{"compound": "Si(001) surface with 1 Si removed and 1 Cl and 2 F introduced (configuration 230415)", "method": "DFT-r2SCAN", "energy difference ΔE with respect to the starting configuration [eV]": -0.66}
{"compound": "HfO2: polar orthorhombic HfO2 with 1 N and 3 H added, and 1 O removed, in charge state −1, structure ccfd73", "method": "PBEsol", "energy difference ΔE with respect to the starting configuration [eV]": -1.00}
{"compound": "SiO2: α-quartz with 1 O and 1 P added, and 1 Si removed, in charge state +1, structure 44bf87", "method": "DFT-r2SCAN", "energy difference ΔE with respect to the starting configuration [eV]": -2.76}